Calculated properties

the (010) Bi2 S2 Se1 surface [#71] (slab thickness = 11.1 Å) was studied in LDA, where its ionization potential equals 5.41 eV.